1. FrNOSi in Cmce: r²SCAN+D4 density 5.61 g/cm³, energy above competing phases 125 meV/atom
2. Ba₈O₆Sn in Amm2: r2SCAN formation energy -2.22 eV/atom
3. AsMn₃O₇ in Cm: r2SCAN largest atomic moment 3.43 μB, magnetisation 1.07 T, size of the spin polarisation at Fermi level 100 %, lead of parallel spins over the best other order 4.1 meV per magnetic atom
4. BeCN₂ in Pnma, neutral Be-site vacancy (V_Be): r2SCAN change of the net moment by a vacancy 0.00 μB